Simulation summary

LAK on r2SCAN geometries predicts that an O atom (bonded to 2 In and 1 Zn at 1.94 to 2.06 Å) in amorphous InGaZnO4 generated with a cooling rate of 270 K/ps (defect-free, quenched sample 2) (remark: such values missed their lab check; a learned potential made the glass) has an oxygen-17 quadrupolar coupling C_Q of 4.94 MHz.